First-principles data

1. SrCaMgAsP (space group Cmc21): optB88-vdW energy of mixing ΔE_mix (reference states: SrCaMgP2 and SrCaMgAs2, both in space group Cmc21) -0.546 meV atom⁻¹